α-cristobalite SiO2(101) surface with 4.9 single silanol groups per nm², surface O atom (bonded to H and Si, and to Hf of the adsorbate; level with the adsorbate-free surface's top heavy atom) beside the adsorbed product of the step O-Hf(NEt2)3* → O-HfH(NEt2)2* + EtN=CHMe (earlier: Hf(NEt2)4 binds at O-H and loses NEt2 as HNEt2), surface concentration Γ = 0.61 nm⁻² / r2SCAN+rVV10 (remark: the product may have lower forms) / bond length d(O-H) 0.97 Å / bond length d(O-Si) 1.65 Å / r(O_surf–Hf_ads) 2.49 Å